Simulation summary

Formula & Symmetry & Case & Theory & Remark & Formation energy [eV] \\
\hline
Ag7Cu & Cmmm & neutral Ag vacancy (next to 12 Ag), 32-atom cell, Ag-rich & r2SCAN+D3(BJ)-ATM & - & 0.91 \\
IrCuAl$_{6}$ & P4/mmm & V$_{\mathrm{Ir}}^{0}$ defect, pure-element reservoirs, 32-atom supercell & PBEsol & - & 2.09 \\
ordered In$_{0.25}$Ga$_{0.5}$Al$_{0.25}$As & Pm & In$_{\mathrm{Ga}}^{0}$ defect (site 1 of 2), pure-element reservoirs, 32-atom supercell & LDA & doubtful: it includes the strain energy of another functional's geometry & 0.14 \\
ordered Sc$_{0.4}$In$_{0.4}$Ga$_{0.2}$N & Immm & V$_{\mathrm{N}}^{0}$ defect (next to 4 In and 2 Sc), pure-element reservoirs, 30-atom supercell & r2SCAN+SOC & doubtful: it includes the strain energy of another functional's geometry & 2.63 \\
ZrPtCuAl & F$\bar{4}$3m & V$_{\mathrm{Al}}^{0}$ defect, pure-element reservoirs, 32-atom supercell & r²SCAN & - & 1.46 \\
TiRuO3 & R-3 & neutral C interstitial, 40-atom cell, from the pure elements & HSE06 & doubtful: it includes the strain energy of another functional's geometry & 4.18 \\
KB$_{2}$TaO$_{6}$ & Pmn2$_{1}$ & V$_{\mathrm{O}}^{0}$ defect (site 3 of 4), pure-element reservoirs, 40-atom supercell & MACE-MPA-0 (machine-learned potential) & - & 6.31 \\
Ba3NbTi2O9 & P-3m1 & neutral Nb-on-Ba antisite (site 1 of 2), 30-atom cell, from the pure elements & PET-MAD-S 1.6 (machine-learned potential) & - & 5.32 \\
ordered Sn$_{0.5}$Ge$_{0.5}$Se$_{0.125}$Te$_{0.875}$ & P1 & Sn$_{\mathrm{Te}}^{0}$ defect (site 6 of 7), pure-element reservoirs, 32-atom supercell & LAK & doubtful: it includes the strain energy of another functional's geometry & 1.34 \\
Pt2PdAu9 & P4/mmm & neutral Au vacancy (site 1 of 4), 24-atom cell, from the pure elements & r2SCAN+SOC & doubtful: it includes the strain energy of another functional's geometry & 0.96 \\
Ti$_{7}$Nb$_{3}$Ga$_{3}$Sb$_{3}$ & P$\bar{6}$2m & V$_{\mathrm{Ti}}^{0}$ defect (8-fold site), pure-element reservoirs, 32-atom supercell & MS0 & doubtful: it includes the strain energy of another functional's geometry & 1.91 \\
AuCu$_{6}$In & P$\bar{6}$m2 & V$_{\mathrm{Cu}}^{0}$ defect (site 2 of 2), pure-element reservoirs, 24-atom supercell & AM05 & doubtful: it includes the strain energy of another functional's geometry & 1.10 \\